Computed values

- ferroelectric orthorhombic hafnium oxide, titanium-zirconium pair (Ti_Hf–Zr_Hf), -1 charge state, S = 1/2, symmetry close to C1: r²SCAN on HSE06 geometries (remark: the electron may be partly the host's own) summed spin population Σρ(Hf) 0.02 electrons, summed spin population Σρ(O) 0.07 electrons, summed spin population Σρ(Ti) 0.89 electrons, summed spin population Σρ(Zr) 0.01 electrons